Computed values

[PBE] NiAs-type BiRh(10-10), t_film = 3.6 Å: workfunction = 4.52 eV